{"formula": "tetragonal ZrPbO2Se", "sg": "No. 123", "case": "keeping the BaZrO2Se lattice", "xc": "DFT-PBEsol", "K0 [GPa]": 93}